Computed values

At the PBEsol on r²SCAN geometries level, substitutional vanadium on the Os site in cubic OsAl in Pm3̄m shows an atomic magnetic moment of vanadium of 0 Bohr magnetons.